DFT results

[HSE06] MoCrC(11-20) surface [P3m1, #156], thickness t = 5.9 Å: total magnetic moment per atom = 0.8 Bohr magnetons per atom
[r2SCAN] BaSr2RhO5(100) surface [Immm, #71], thickness t = 3.8 Å: surface energy = 0.8 J m-2
[BEEF-vdW] Nb3Cr5N4 [P4mm, #99] (remark: doubtful): N(E) within ~0.4 eV of EF = 0.403 states/eV per atom, spin polarization near the Fermi level = -5.47 %, largest atomic spin magnetic moment = 2.349 Bohr magnetons
[r2SCAN+D3(BJ)] ScPdAuZn [F-43m], (110) surface, 9.0 Å film: surface energy = 1.5 J m-2
[vdW-DF-cx] La5Pd2Au [I4/mcm, #140], neutral palladium-site vacancy, 32-site supercell, all Δμ = 0 relative to the elemental phases (remark: doubtful: it includes the strain energy of another functional's geometry): E_f = 2.5 eV
[r2SCAN] Sc3RhAl3Sn2 [P-62m] (remark: doubtful): N(E) within ~0.2 eV of EF = 0.292 states/eV per atom
[LDA] CdHgO2(11-20) surface [R-3m, #166], thickness t = 5.2 Å: surface energy = 0.8 J m-2
[vdW-DF2] Ti3PtSi4 [Pm]: N(E) within ~0.4 eV of EF = 0.618 states/eV per atom
[mBEEF] Ti3Cu2Ga(110) surface [P4/mmm, #123], thickness t = 7.9 Å (remark: doubtful: it includes the strain energy of another functional's geometry): surface energy = 1.8 J m-2
[HSE06] Ca3SnF2 [Cmcm, #63]: calculated widest band gap in the vicinity of the Fermi level = 1.455 eV, calculated HOMO-LUMO gap = 1.455 eV
[r2SCAN] BaRuIrAs2, (100) film, about 8 Å thick: N(E) within ~0.2 eV of EF = 0.554 states/eV per atom
[r2SCAN+rVV10] cubic CsFeF3 (remark: doubtful: the run may have ended in a false, metastable or unconverged electronic or spin state): N(E) within ~0.4 eV of EF = 0.223 states/eV per atom
[r2SCAN-L] Ti2Si [P31m, #157], neutral silicon-site vacancy (site 2 of 2), 27-atom simulation cell, Si-rich chemical potentials (remark: doubtful: it includes the strain energy of another functional's geometry): E_f = 3.5 eV
[TPSS] HfScAs [Pmm2, #25]: volume per atom = 19 A^3/atom
[HSE12s+SOC] HfSeH2 [R-3m], sheet, 3 layers: E_vac − E_CBM = 4.6 eV
[HSE06] PbSnSSe(10-10) surface [R-3m, #166], thickness t = 6.0 Å: E_vac − E_CBM = 3.9 eV
[r2SCAN] Mg3Mn2SnBr18 [P-1]: formation energy per atom = -1.1 eV atom⁻¹
[PBEsol] Hf4Ru5Sn [P4/mmm], (110) surface, 9.1 Å film: surface energy = 2.2 J m-2
[r2SCAN+rVV10] B4PAs2Sb(11-20) surface [R3m, #160], thickness t = 8.5 Å: surface energy = 1.6 J m-2
[PBEsol] Sc4FeCo3(100) surface [I4/mmm, #139], thickness t = 10.8 Å: N(E) within ~0.2 eV of EF = 1.045 states/eV per atom, spin polarization near the Fermi level = -24.96 %, largest atomic spin magnetic moment = 2.074 Bohr magnetons
[r2SCAN] Ag2Sn3GeTe6 [P-1], neutral Ge-on-Te antisite (next to 2 Ag, 1 Ge and 3 Sn), 36-atom cell, from the pure elements: E_f = 1.4 eV
[r2SCAN] CaNiAgGe(101) surface [P4/nmm, #129], thickness t = 11.0 Å: surface energy = 0.7 J m-2
[PBEsol] InAl5As6 [C2]: reciprocal of the direction-averaged inverse hole effective mass = 0.210 m_e, arithmetic mean of the Voigt and Reuss shear moduli = 37.07 GPa, E_Hill = 94.38 GPa, VRH Poisson's ratio = 0.273, empirical Vickers hardness estimate = 5.597 GPa
[HSE12s] CaTaNbRu3 [I4/mmm, #139]: N(E) within ~0.4 eV of EF = 0.359 states/eV per atom, ΔE_mix vs. P4/mmm CaNb2Ru3 and P4/mmm CaTa2Ru3 = 0.661 meV atom⁻¹